abstraction reaction TiCl4 + GeH3 → TiCl3 + GeH3Cl in the gas phase
functional: ωB97X-D3(BJ)
Hirshfeld charge on the Ti in the first product: 0.49 e
Ge-Cl distance (new bond in the second product): 2.15 Å
Ge-Cl Mayer bond order (new bond in the second product): 1.01
Hirshfeld charge on the Ge in the second product: 0.33 e